First-principles data

bare Cu(100), ordered monolayer of the alcohol C12H26O (R-OH → RO* + ½ H2, R = dodecyl) | BEEF-vdW on rev-vdW-DF2 geometries (remark: this kind of calculation missed its lab check) | surface density that minimises the energy per adsorbed molecule (3.94, 4.51 and 5.26 compared): 4.51 molecules/nm²
hydroxylated monoclinic ZrO2(-111), with 4.5 bridging OH per nm², ordered monolayer of the silanetriol C18H40O3Si (O-H* + R-Si(OH)3 → O-Si(OH)2R* + H2O, R = octadecyl) | BEEF-vdW on rev-vdW-DF2 geometries (remark: this kind of calculation missed its lab check; the silanes aren't cross-linked; at one density or more, includes a rearrangement of the surface; at one density or more, protons moved, so the layer isn't quite the equation's product) | grafting density σ with the lower energy per molecule (tested at 2.25 and 4.51): 2.25 molecules/nm²
Al(111) (clean surface), ordered monolayer of the thiol C7H8S (R-SH → RS* + ½ H2, R = benzyl) | optB88-vdW on rev-vdW-DF2 geometries (remark: this kind of calculation missed its lab check) | surface density that minimises the energy per adsorbed molecule (3.63, 4.15 and 4.84 compared): 3.63 molecules/nm²
adsorbate-free rutile-type SnO2(110), ordered monolayer of the thiol C12H10S (R-SH → RS* + H*, R = biphenyl-4-yl, H* on a surface anion) | rev-vdW-DF2 (remark: this kind of calculation missed its lab check; sensitive to the slab's thickness) | surface density that minimises the energy per adsorbed molecule (2.33, 3.11 and 4.66 compared): 2.33 molecules/nm²